Relaxed structures from a DFT study of these cases:
- N on O's site with added H near the interface of amorphous Al2O3 on amorphous InGaZnO4
- N on O's site near the interface of amorphous Al2O3 on amorphous InGaZnO4

They can include metastable forms and reference structures, such as a clean host or a free molecule. Learned potentials proposed many of the starting structures, and made any amorphous part.

A periodic cell (Al52Ga20HIn20NO157Zn20, charge +5, net moment 1 μB), relaxed in r2SCAN:
271
Lattice="11 0 0 0 11 0 0 0 25.6374" pbc="T T T"
In 2.462 3.871 0.296
O 7.452 9.29 0.285
O 0.445 10.186 0.255
In 9.415 9.726 0.597
Zn 3.365 0.629 0.661
Zn 6.219 10.612 0.784
O 5.89 7.084 1.004
O 5.652 3.039 1.101
Ga 5.55 5.028 1.064
O 3.738 5.322 1.145
In 3.488 7.417 1.072
O 9.139 4.309 1.154
O 1.391 7.89 1.199
O 10.4 1.397 1.263
In 0.061 6.31 1.349
Zn 10.847 3.267 1.361
O 3.382 9.897 1.546
O 2.711 2.201 1.633
Zn 1.493 9.765 1.936
O 0.73 4.588 2.382
O 9.222 6.764 2.463
O 5.92 0.178 2.581
Ga 6.019 2.058 2.567
O 8.919 10.463 2.568
Ga 9.454 1.248 2.801
Zn 8.262 4.59 2.829
O 6.32 5.127 2.841
O 4.157 7.634 3.034
O 7.817 2.219 3.081
In 6.233 7.213 3.254
H 10.406 10.007 3.253
Ga 2.874 2.029 3.435
O 0.316 9.67 3.449
In 4.207 9.776 3.483
N 9.357 7.353 3.653
O 4.708 2.538 3.804
O 1.237 6.817 3.762
Ga 1.496 4.909 4.031
O 2.971 0.322 4.087
In 7.445 10.484 4.115
O 8.227 7.364 4.337
Ga 0.08 8.073 4.338
O 10.241 1.627 4.388
O 6.024 9.039 4.367
O 1.79 3.038 4.469
Zn 5.063 4.744 4.49
O 8.864 4.446 4.617
Zn 3.003 7.144 4.599
O 3.236 5.231 4.82
Zn 7.897 2.632 5.077
Zn 10.459 3.403 5.366
O 3.343 8.841 5.365
O 6.665 0.894 5.549
O 5.909 6.457 5.548
O 8.893 10.088 5.548
Ga 5.23 2.085 5.583
O 6.243 3.65 5.617
O 0.643 4.87 5.784
In 7.747 5.456 6.038
Zn 2.932 10.849 5.962
O 10.915 8.24 6.112
In 10.127 0.617 6.294
In 5.163 8.315 6.39
In 2.386 3.681 6.457
O 3.71 1.884 6.555
O 9.147 2.505 6.596
O 1.048 10.711 6.821
Zn 0.172 6.322 6.931
In 8.984 8.517 6.956
O 4.683 10.412 6.975
O 9.217 6.42 7.289
In 6.71 10.895 7.546
O 0.92 2.628 7.57
O 7.018 8.727 7.561
O 1.65 7.265 7.697
Ga 0.982 8.997 7.71
O 3.922 4.165 7.78
O 7.36 4.571 7.918
Zn 5.524 5.082 8.014
O 8.74 0.323 8.067
Zn 1.648 0.96 8.237
O 6.129 1.806 8.406
In 8.104 2.591 8.417
Ga 4.357 2.478 8.496
O 4.496 8.184 8.462
O 10.28 8.994 8.669
Ga 4.077 10.104 8.733
Zn 8.639 5.55 9.089
Zn 2.849 7.317 9.105
O 2.255 9.6 9.086
O 3.413 0.97 9.158
In 0.279 3.089 9.597
O 9.346 3.768 9.615
O 5.744 6.047 9.637
O 5.8 10.29 9.598
In 6.316 8.117 9.665
O 0.379 0.931 9.814
In 9.588 10.93 9.978
O 2.02 3.926 10.102
O 8.239 7.166 10.162
Ga 10.031 7.849 10.195
O 4.702 3.284 10.278
O 0.112 6.45 10.283
Zn 6.166 1.097 10.46
O 8.11 1.422 10.453
Zn 2.154 10.839 10.671
O 3.227 6.566 10.785
Ga 4.661 5.126 10.856
Ga 3.12 2.855 11.23
O 9.867 9.347 11.297
In 1.407 5.435 11.546
O 2.269 1.385 11.823
In 8.981 2.755 11.818
O 5.767 8.619 11.935
O 3.189 9.568 11.864
O 10.913 3.627 11.955
Zn 7.526 6.313 11.989
O 5.255 1.247 12.147
Ga 4.228 7.561 12.053
O 3.288 4.375 12.275
O 5.47 6.046 12.305
O 8.095 4.559 12.394
Zn 4.878 10.402 12.489
O 10.105 1.106 12.765
Ga 0.924 1.295 13.079
O 8.224 7.811 13.144
Ga 9.771 8.925 13.093
O 0.509 8.21 13.353
Ga 2.186 9.142 13.394
O 3.208 7.442 13.524
O 0.732 5.512 13.561
Ga 5.947 2.019 13.65
O 7.814 2.202 13.717
Al 10.943 3.974 13.732
Zn 4.386 4.926 13.701
Ga 6.637 8.49 13.765
O 5.895 3.801 14.031
O 1.378 10.758 13.966
Al 7.724 4.124 14.08
O 6.185 10.247 14.06
O 1.006 2.687 14.254
Al 0.633 6.909 14.576
O 9.456 9.92 14.571
In 9.288 1.03 14.799
O 9.474 3.946 14.761
O 7.418 5.632 15.055
O 3.081 9.309 15.114
O 5.29 1.491 15.334
O 5.734 7.698 15.252
O 4.128 5.793 15.421
Al 3.608 7.59 15.366
O 10.18 7.214 15.501
O 1.936 6.804 15.71
Al 1.897 10.482 15.7
Al 6.133 10.975 15.674
O 3.054 3.483 15.773
Al 5.825 5.805 15.927
Al 1.357 2.591 16.048
Al 8.643 6.499 16.038
Al 9.836 8.956 16.02
Al 2.433 5.111 16.131
O 7.788 0.313 16.211
O 2.204 1.071 16.269
O 10.508 1.931 16.338
Al 4.585 2.829 16.363
O 0.677 4.312 16.397
O 8.216 8.252 16.387
O 0.426 9.679 16.401
Al 9.841 3.629 16.644
O 5.734 4.164 16.791
O 5.514 9.818 16.836
Al 6.541 8.309 16.955
O 8.069 2.819 17.155
O 8.906 5.17 17.195
O 3.913 7.743 17.285
O 6.622 6.484 17.421
Al 7.289 4.309 17.623
Al 7.899 1.183 17.747
O 2.675 10.221 17.68
O 4.255 1.972 17.856
O 2.574 5.28 17.877
Al 4.148 9.378 17.851
Al 2.595 1.099 18.109
O 1.488 2.567 18.096
Al 0.932 9.605 18.117
Al 2.739 6.935 18.358
O 10.24 3.513 18.54
Al 1.131 4.352 18.499
O 1.365 7.98 18.61
O 10.164 9.097 18.603
O 6.478 0.612 18.667
Al 10.867 1.833 18.747
O 6.78 8.589 18.74
O 9.301 0.837 18.758
O 0.824 0.22 18.893
O 0.104 5.756 18.971
Al 7.213 6.867 19.148
O 7.454 4.708 19.344
Al 9.443 5.056 19.265
Al 10.68 7.46 19.317
Al 5.048 1.555 19.385
O 8.931 6.836 19.382
O 4.558 9.389 19.645
Al 9.447 10.317 19.656
O 3.355 0.9 19.837
Al 6.381 10.051 19.764
O 3.518 6.794 19.933
O 1.947 4.264 20.243
O 5.844 2.868 20.399
O 5.985 6.45 20.371
O 0.4 1.945 20.529
O 7.966 10.189 20.55
Al 6.108 4.682 20.712
Al 4.848 7.81 20.741
Al 0.918 0.22 20.759
O 5.557 0.37 20.902
O 2.058 9.802 20.91
Al 3.737 10.51 20.928
Al 2.964 5.505 20.994
O 0.08 7.531 21.047
O 9.706 4.766 21.058
O 10.398 10.373 21.103
Al 1.347 3.085 21.404
O 6.163 8.773 21.579
Al 6.46 1.728 21.658
O 4.401 4.683 21.714
Al 0.125 5.83 21.808
Al 1.674 8.185 21.787
O 3.642 8.236 22.049
O 8.156 2.153 22.147
O 1.894 6.356 22.087
Al 7.616 9.521 22.134
Al 8.715 3.896 22.2
O 2.729 2.405 22.345
O 7.121 4.755 22.257
O 0.922 0.456 22.608
O 0.652 4.138 22.581
Al 4.127 3.336 22.832
Al 10.609 10.174 22.85
O 3.834 10.9 22.775
O 9.073 9.024 23.03
O 5.555 2.272 23.092
O 7.059 10.981 23.148
Al 2.443 0.889 23.248
O 0.772 8.859 23.335
O 10.306 6.102 23.38
Al 8.316 1.199 23.687
Al 6.628 5.713 23.658
Al 4.144 8.002 23.681
Al 5.327 10.791 23.712
O 9.273 3.814 23.905
Al 9.419 7.482 23.881
O 5.254 6.696 24.015
O 9.831 0.388 24.201
Al 10.992 4.45 24.156
O 7.743 6.991 24.245
O 5.344 9.158 24.411
O 4.026 3.425 24.599
O 2.828 8.069 24.814
O 2.08 0.869 24.924
O 7.494 1.999 25.045
Al 5.624 2.526 24.981
O 0.487 2.889 25.128
O 6.579 4.566 25.051
Al 1.074 8.52 25.078
O 5.13 0.739 25.247
Al 6.486 7.928 25.161
Al 0.315 1.041 25.305
Ga 8.207 3.679 25.388
O 0.972 5.342 25.372
O 10.236 7.898 25.427

A periodic cell (Al52Ga20HIn20NO157Zn20, charge +5, net moment 1 μB), relaxed in r2SCAN:
271
Lattice="11 0 0 0 11 0 0 0 25.6374" pbc="T T T"
O 0.533 10.141 0.114
In 2.444 3.89 0.337
O 7.476 9.316 0.25
In 9.455 9.774 0.364
Zn 3.423 0.673 0.676
Zn 6.192 10.586 0.753
O 5.898 7.133 0.975
In 3.58 7.443 1.025
O 5.696 3.055 1.117
Ga 5.575 5.041 1.074
O 1.471 7.869 1.146
O 9.108 4.172 1.239
O 3.763 5.341 1.171
O 10.721 1.181 1.482
In 0.162 6.327 1.473
O 3.469 9.886 1.452
O 2.785 2.241 1.65
Zn 10.742 3.12 1.562
Zn 1.575 9.74 1.766
O 0.735 4.537 2.423
O 9.265 6.73 2.438
O 5.784 0.175 2.504
Ga 6.013 2.062 2.585
O 9.026 10.19 2.562
Zn 8.353 4.869 2.835
O 6.358 5.211 2.829
O 4.234 7.699 3.02
H 9.295 9.322 2.973
Ga 10.499 0.4 3.128
O 7.677 1.83 3.314
In 6.293 7.326 3.257
In 4.176 9.847 3.438
O 0.593 9.923 3.371
Ga 2.918 2.135 3.451
N 9.357 7.587 3.499
O 1.266 6.875 3.737
O 4.73 2.653 3.829
O 3.082 0.448 4.115
Ga 1.49 4.97 4.055
In 7.38 10.799 4.082
O 8.264 7.432 4.259
Zn 5.111 4.747 4.396
O 5.993 9.189 4.414
O 10.401 1.521 4.514
O 1.795 3.08 4.5
Zn 3.181 7.063 4.524
Ga 0.961 8.544 4.529
O 8.897 4.439 4.595
O 3.282 5.209 4.831
Zn 7.92 2.679 5.012
O 2.803 8.891 5.073
Zn 10.501 3.379 5.358
O 5.935 6.535 5.468
O 8.833 10.221 5.49
Ga 5.221 2.186 5.623
O 6.266 3.732 5.636
O 6.544 0.923 5.711
O 0.646 4.897 5.783
In 7.756 5.454 6.007
O 10.977 8.377 6.048
Zn 2.87 10.964 5.952
In 10.086 0.656 6.423
In 5.274 8.335 6.372
In 2.376 3.729 6.492
O 3.705 1.936 6.602
O 9.114 2.561 6.572
In 8.981 8.556 6.745
Zn 0.152 6.421 6.789
O 4.537 10.299 6.891
O 1.045 10.755 6.87
O 9.21 6.492 7.201
O 7.052 8.774 7.543
O 0.892 2.673 7.585
In 6.654 10.914 7.571
O 1.614 7.288 7.68
Ga 0.941 9.023 7.744
O 3.904 4.205 7.83
O 7.372 4.631 7.915
Zn 5.532 5.074 8.047
O 8.696 0.395 8.101
Zn 1.627 1.015 8.264
In 8.067 2.624 8.4
O 4.501 8.128 8.392
O 6.092 1.829 8.464
Ga 4.317 2.494 8.532
O 10.216 9.025 8.616
Ga 4.019 10.052 8.691
O 3.394 0.94 9.143
Zn 8.687 5.588 9.053
Zn 2.84 7.277 9.061
O 2.238 9.553 9.129
O 5.742 10.277 9.545
In 0.241 3.119 9.617
O 9.308 3.785 9.607
In 6.308 8.112 9.647
O 5.727 6.046 9.668
O 0.348 0.957 9.815
In 9.56 10.957 10.001
O 1.987 3.953 10.114
O 8.215 7.177 10.138
Ga 9.996 7.881 10.136
O 4.652 3.286 10.311
O 0.042 6.45 10.261
Zn 6.128 1.107 10.461
O 8.072 1.425 10.479
Zn 2.177 10.84 10.672
O 3.202 6.587 10.774
Ga 4.626 5.136 10.875
Ga 3.065 2.887 11.264
O 9.86 9.35 11.279
In 1.371 5.481 11.532
O 2.249 1.387 11.821
In 8.95 2.757 11.825
O 10.881 3.629 11.943
O 5.764 8.624 11.916
O 3.191 9.568 11.882
Zn 7.506 6.307 11.96
Ga 4.211 7.58 12.045
O 5.246 1.236 12.158
O 3.251 4.409 12.292
O 5.445 6.059 12.317
O 8.067 4.559 12.395
Zn 4.878 10.396 12.51
O 10.09 1.101 12.759
Ga 0.905 1.283 13.08
O 8.216 7.8 13.124
Ga 9.762 8.91 13.072
O 0.504 8.203 13.345
Ga 2.177 9.141 13.403
O 0.709 5.513 13.544
O 3.202 7.441 13.525
Ga 5.937 2.019 13.655
O 7.803 2.203 13.727
Al 10.931 3.97 13.719
Zn 4.378 4.937 13.707
Ga 6.632 8.474 13.76
O 5.88 3.8 14.035
O 1.368 10.755 13.976
Al 7.712 4.127 14.083
O 6.186 10.232 14.064
O 1.007 2.691 14.238
Al 0.628 6.902 14.57
O 9.45 9.908 14.55
In 9.277 1.019 14.793
O 9.467 3.948 14.754
O 7.41 5.63 15.056
O 3.068 9.302 15.123
O 5.29 1.482 15.339
O 5.73 7.692 15.253
O 4.124 5.788 15.434
Al 3.602 7.583 15.369
O 10.174 7.206 15.49
O 1.929 6.789 15.706
Al 1.887 10.477 15.712
Al 6.134 10.965 15.677
O 3.054 3.474 15.774
Al 5.822 5.8 15.936
Al 1.351 2.582 16.035
Al 8.641 6.489 16.038
Al 9.831 8.948 15.998
Al 2.431 5.1 16.135
O 7.791 0.295 16.213
O 2.199 1.068 16.273
O 10.506 1.925 16.313
Al 4.585 2.822 16.367
O 0.677 4.298 16.397
O 8.218 8.245 16.386
O 0.41 9.676 16.41
Al 9.838 3.617 16.64
O 5.737 4.156 16.797
O 5.511 9.81 16.837
Al 6.543 8.305 16.956
O 8.07 2.803 17.151
O 8.9 5.157 17.19
O 3.908 7.737 17.285
O 6.623 6.481 17.424
Al 7.294 4.291 17.627
Al 7.904 1.169 17.749
O 2.666 10.216 17.68
Al 4.141 9.373 17.848
O 4.256 1.965 17.86
O 2.574 5.265 17.883
Al 2.596 1.096 18.114
O 1.485 2.558 18.111
Al 0.924 9.597 18.128
Al 2.737 6.924 18.357
O 10.236 3.497 18.542
Al 1.121 4.344 18.495
O 1.369 7.972 18.612
O 10.17 9.084 18.631
O 6.482 0.6 18.668
O 6.79 8.584 18.741
O 9.307 0.831 18.763
Al 10.872 1.827 18.774
O 0.821 0.212 18.909
O 0.09 5.748 18.925
Al 7.221 6.862 19.147
O 7.47 4.69 19.347
Al 9.447 5.042 19.275
Al 10.683 7.441 19.318
Al 5.054 1.543 19.389
O 8.933 6.821 19.404
O 4.564 9.382 19.637
Al 9.459 10.314 19.667
O 3.361 0.885 19.838
Al 6.39 10.043 19.769
O 3.519 6.781 19.93
O 1.905 4.279 20.268
O 5.859 2.857 20.394
O 5.989 6.434 20.359
O 0.404 1.934 20.556
O 7.977 10.19 20.554
Al 6.12 4.669 20.712
Al 4.862 7.801 20.718
Al 0.926 0.211 20.776
O 5.565 0.362 20.909
O 2.057 9.794 20.908
Al 3.739 10.491 20.928
Al 2.975 5.493 20.994
O 0.108 7.48 21.041
O 9.746 4.736 21.066
O 10.404 10.37 21.122
Al 1.339 3.083 21.433
O 6.184 8.762 21.561
Al 6.471 1.726 21.661
O 4.41 4.669 21.704
Al 0.16 5.793 21.84
Al 1.693 8.158 21.767
O 3.66 8.243 22.015
O 1.925 6.334 22.113
Al 7.628 9.519 22.134
O 8.171 2.151 22.155
Al 8.734 3.894 22.218
O 2.741 2.401 22.34
O 7.14 4.752 22.252
O 0.928 0.439 22.647
O 0.662 4.099 22.655
Al 4.128 3.343 22.849
O 3.832 10.893 22.771
Al 10.638 10.146 22.858
O 9.086 9.024 23.05
O 5.558 2.28 23.091
O 7.072 10.985 23.137
Al 2.459 0.896 23.256
O 0.788 8.811 23.289
O 10.317 6.072 23.389
Al 4.181 8.004 23.639
Al 8.319 1.204 23.696
Al 6.659 5.706 23.659
Al 5.335 10.811 23.694
O 9.253 3.815 23.934
Al 9.445 7.458 23.876
O 5.289 6.703 23.981
Al 10.974 4.421 24.227
O 7.769 6.989 24.24
O 9.812 0.365 24.275
O 5.368 9.169 24.378
O 4.028 3.445 24.616
O 2.865 8.04 24.761
O 2.144 0.971 24.938
O 7.486 1.988 25.046
Al 5.628 2.538 24.989
Al 1.107 8.441 25.018
O 6.596 4.577 25.063
Al 6.514 7.946 25.129
O 5.137 0.755 25.221
O 0.382 2.867 25.259
Al 0.406 1.032 25.381
Ga 8.202 3.651 25.432
O 0.968 5.34 25.415
O 10.277 7.892 25.397

A periodic cell (Al52Ga20HIn20NO157Zn20, charge +6), relaxed in HSE06:
271
Lattice="11 0 0 0 11 0 0 0 25.6374" pbc="T T T"
O 0.517 10.149 0.161
In 2.501 3.897 0.287
O 7.515 9.305 0.281
In 9.471 9.751 0.252
Zn 3.446 0.666 0.66
Zn 6.245 10.608 0.752
O 5.949 7.137 0.969
In 3.626 7.457 0.987
O 5.728 3.051 1.103
Ga 5.6 5.034 1.051
O 3.796 5.366 1.11
O 1.514 7.874 1.116
O 9.099 4.148 1.282
In 0.229 6.316 1.324
O 10.867 1.25 1.541
Zn 10.803 3.185 1.487
O 3.488 9.897 1.474
O 2.872 2.272 1.606
Zn 1.589 9.726 1.804
O 9.3 6.884 2.293
O 0.772 4.612 2.359
O 5.913 0.197 2.539
Ga 5.991 2.078 2.593
O 9.029 10.339 2.591
O 6.365 5.155 2.817
Zn 8.15 4.153 2.937
O 4.278 7.695 2.981
H 9.402 9.545 3
Ga 10.581 0.48 3.17
In 6.318 7.264 3.185
O 7.666 2.119 3.323
Ga 2.945 2.128 3.407
N 9.446 7.324 3.443
In 4.238 9.832 3.427
O 0.517 9.878 3.367
O 1.325 6.892 3.746
O 4.739 2.631 3.855
O 3.078 0.419 4.032
Ga 1.493 4.987 4.021
O 8.382 7.566 4.034
In 7.432 10.787 4.112
O 6.066 9.15 4.347
O 1.8 3.088 4.403
Zn 5.154 4.737 4.426
Zn 3.213 7.052 4.467
O 10.333 1.487 4.621
Ga 1.015 8.55 4.554
O 8.885 4.42 4.682
O 3.313 5.194 4.814
O 2.85 8.899 5.035
Zn 7.924 2.595 5.21
O 6.084 6.548 5.388
Zn 10.513 3.346 5.454
Ga 5.237 2.152 5.64
O 8.799 10.206 5.607
O 6.618 0.935 5.699
O 6.248 3.714 5.72
O 0.683 4.871 5.752
Zn 2.905 10.929 5.891
O 10.989 8.32 6.025
In 7.751 5.362 6.132
In 5.392 8.326 6.328
In 2.447 3.704 6.383
O 3.695 1.872 6.542
In 10.077 0.61 6.563
O 9.145 2.536 6.731
Zn 0.182 6.395 6.758
O 4.633 10.285 6.822
O 1.056 10.673 6.823
In 9.04 8.532 6.853
O 9.228 6.45 7.196
O 0.964 2.603 7.417
O 7.088 8.757 7.549
In 6.744 10.895 7.607
O 1.635 7.232 7.697
O 3.927 4.13 7.776
Ga 0.976 8.961 7.755
O 7.4 4.627 8.064
Zn 1.665 0.922 8.191
Zn 5.539 4.988 8.187
O 8.717 0.371 8.276
O 4.532 8.105 8.296
O 6.079 1.8 8.442
Ga 4.306 2.45 8.523
In 8.046 2.613 8.537
O 10.269 8.934 8.587
Ga 4.064 10.02 8.6
Zn 2.92 7.222 9.039
O 3.408 0.892 9.088
Zn 8.87 5.597 9.143
O 2.297 9.534 9.08
In 0.281 3.072 9.341
O 5.736 10.242 9.532
In 6.267 8.095 9.638
O 0.321 0.981 9.653
O 9.409 3.75 9.656
O 5.556 6.074 9.719
O 1.873 3.965 10.114
O 8.12 7.201 10.141
Ga 9.898 7.931 10.129
O 4.554 3.272 10.29
O 10.761 6.364 10.258
In 9.563 0.185 10.352
Zn 6.085 1.093 10.481
O 7.98 1.599 10.541
Zn 2.284 10.796 10.634
O 3.07 6.577 10.812
Ga 4.488 5.126 10.927
Ga 2.964 2.892 11.238
O 9.777 9.358 11.287
In 1.143 5.408 11.534
O 2.19 1.359 11.742
In 9.017 2.922 11.833
O 3.17 9.548 11.899
Zn 7.413 6.344 11.976
O 5.703 8.586 11.972
Ga 4.132 7.551 12.066
O 5.237 1.198 12.19
O 10.892 3.685 12.181
O 3.188 4.368 12.293
O 10.058 1.019 12.432
O 8 4.609 12.419
O 5.351 6.036 12.35
Zn 4.853 10.369 12.557
Ga 0.826 1.241 12.969
Ga 9.705 8.92 13.085
O 8.165 7.824 13.167
O 0.446 8.226 13.338
Ga 2.136 9.14 13.402
O 0.749 5.552 13.587
O 3.143 7.465 13.56
Ga 5.954 1.985 13.666
O 7.827 2.185 13.713
Zn 4.33 4.867 13.723
Ga 6.57 8.47 13.789
O 1.315 10.749 13.939
Al 0.012 4.009 14.005
O 5.866 3.763 14.052
Al 7.674 4.133 14.094
O 6.161 10.227 14.116
O 0.872 2.486 14.271
O 9.441 9.992 14.541
Al 0.609 6.949 14.575
In 9.238 1.077 14.841
O 9.383 3.904 14.794
O 7.369 5.63 15.082
O 3.019 9.316 15.138
O 5.692 7.68 15.29
O 5.283 1.485 15.359
O 4.061 5.781 15.433
Al 3.541 7.587 15.382
O 10.128 7.25 15.462
O 1.877 6.824 15.745
Al 1.821 10.481 15.675
Al 6.113 10.971 15.719
O 3.02 3.465 15.767
Al 5.765 5.814 15.933
Al 1.345 2.553 16.032
O 0.6 4.289 15.989
Al 8.604 6.522 16.025
Al 9.789 8.983 15.971
Al 2.337 5.095 16.087
O 7.765 0.353 16.244
O 2.175 1.036 16.293
O 10.464 1.93 16.434
Al 4.562 2.828 16.373
O 8.184 8.279 16.38
O 0.366 9.683 16.414
Al 9.801 3.658 16.632
O 5.699 4.174 16.806
O 5.498 9.803 16.87
Al 6.517 8.296 16.976
O 8.062 2.873 17.212
O 8.929 5.213 17.187
O 3.868 7.723 17.29
O 6.627 6.461 17.428
Al 7.273 4.384 17.606
O 2.639 10.191 17.727
Al 7.87 1.229 17.776
O 2.351 5.274 17.845
O 4.231 1.966 17.868
Al 4.114 9.358 17.852
O 1.484 2.612 18.035
Al 2.573 1.084 18.112
Al 0.898 9.596 18.127
Al 2.682 6.91 18.338
O 10.327 3.617 18.503
Al 10.855 1.849 18.647
O 1.291 7.933 18.606
O 6.463 0.618 18.684
O 10.163 9.132 18.683
O 9.279 0.903 18.783
Al 1.177 4.293 18.764
O 6.768 8.554 18.761
O 0.805 0.248 18.856
Al 7.233 6.839 19.156
O 7.457 4.742 19.34
Al 9.434 5.039 19.337
O 8.973 6.815 19.335
Al 5.03 1.554 19.399
Al 10.665 7.5 19.409
O 0.203 5.698 19.491
O 4.553 9.385 19.638
Al 9.448 10.385 19.673
Al 6.375 10.039 19.775
O 3.334 0.896 19.851
O 3.565 6.738 19.861
O 2.165 4.131 20.282
O 5.855 2.866 20.412
O 6.022 6.447 20.404
O 0.455 1.995 20.459
O 7.967 10.198 20.544
Al 0.932 0.266 20.724
Al 6.126 4.679 20.739
Al 4.87 7.803 20.692
O 5.548 0.368 20.911
O 2.037 9.811 20.889
Al 3.726 10.489 20.919
Al 3.028 5.5 20.993
O 9.6 4.715 21.095
O 10.993 7.655 21.131
O 10.387 10.486 21.117
Al 1.423 3.029 21.44
Al 6.481 1.713 21.65
Al 0.106 5.809 21.646
O 6.177 8.789 21.558
O 4.446 4.7 21.758
Al 1.656 8.19 21.759
O 1.861 6.361 21.949
O 3.654 8.208 21.99
Al 7.638 9.528 22.128
O 8.169 2.14 22.167
Al 8.687 3.873 22.267
O 7.104 4.725 22.298
O 2.789 2.388 22.395
O 0.661 4.109 22.529
O 0.941 0.51 22.597
Al 4.182 3.332 22.849
Al 10.666 10.197 22.825
O 3.837 10.853 22.772
O 5.57 2.214 23.099
O 9.113 9.063 23.052
O 7.1 10.983 23.138
Al 2.476 0.867 23.253
O 10.355 6.066 23.295
O 0.833 8.896 23.301
Al 4.226 8.061 23.611
Al 8.332 1.203 23.697
Al 6.672 5.733 23.669
Al 5.359 10.845 23.672
Al 9.5 7.455 23.795
O 9.286 3.826 23.945
O 5.325 6.756 24.003
Al 0.02 4.445 24.11
O 7.81 7.018 24.197
O 9.835 0.382 24.288
O 5.418 9.203 24.371
O 4.094 3.451 24.609
O 2.912 8.086 24.745
O 2.153 0.903 24.931
O 7.513 2.006 25.04
Al 5.661 2.518 24.991
Al 1.157 8.494 25.007
O 6.644 4.616 25.08
Al 6.546 7.954 25.11
O 5.171 0.747 25.233
O 0.438 2.872 25.209
O 1.032 5.32 25.313
O 10.33 7.867 25.341
Al 0.441 1.048 25.408
Ga 8.234 3.673 25.431
